Simulation summary

Crystal & Case & Method & Remark & Result \\
\hline
fluorinated monoclinic HfO2(001), with 7.6 bridging F per nm² & surface O atom (bonded to 2 Hf, and to Mo of the adsorbate; 0.3 Å below the adsorbate-free surface's top heavy atom) beside intact adsorbed MoF6, coverage 0.95 per nm² & r2SCAN ΔSCF on r2SCAN+rVV10 geometries & its lab check passed, but had no case like this; one of several forms of this termination; the surface is metastable, as it has a lower form; partly dissociated, with a bond stretched by over 18%; at best metastable, as a reacted form is lower & O 1s binding energy (referenced to the vacuum level of the adsorbate-free surface, calibrated to one measured line) 537.91 eV; O 1s core-level shift with respect to the substrate line 1.47 eV; O 1s CLS in the initial-state approximation, relative to the substrate peak 1.41 eV; final-state contribution to the O 1s core-level shift relative to the substrate peak 0.06 eV \\
amorphous SiO2 with 4.1 Si-CH3 per nm² & recoil ejection of Si from the surface, kick along the outward normal to the Si atom, which has 4 Si-O bonds to the surface and lies 5.60 Å below the highest atom, 1.45 nm² cell at 0 K & r2SCAN & not checked against measurements; a learned potential made the glass & energy to remove a neutral Si atom to infinity without relaxation 21.27 eV \\